Simulation summary

crystal	space group	functional	density [g/cm³]	energy above competing phases [meV/atom]	cohesive energy [eV/atom]
Ba9B60O20	C2, #5	r2SCAN meta-GGA	4.12	48	6.31